Calculated properties

PET-OMat-S (machine-learned potential) run on PdCoSe₂ [R3̄m, No. 166], ε_biax = +2.4% in the (0001) plane, all other strains zero finished: energy relative to the unstrained cell = 9.213 meV/atom, mean in-plane stress, positive in tension = 3.108 GPa
GGA-PBE run on PbSc2ZrO6 [R32] finished: hole mass (harmonic mean over directions) = 3.409 m_e